Calculated properties

At the r²SCAN level, LaNiGe (I41md) shows an energy of formation of -0.77 eV per atom.